Within r2SCAN shifted to the HSE06 gap, FrLuF4 (C2/c) is found to have an energy at which direct absorption first reaches 1 per micrometre of 7.83 eV, a computed absorption threshold measured from the band-gap energy of 0.22 eV, an energy at which direct absorption first reaches 10 per micrometre of 9.60 eV, a direct absorption coefficient at 589 nm of 0.00 per μm and a limiting efficiency of a 0.5-micrometre-thick solar cell based on the direct absorption spectrum of 0.0 %.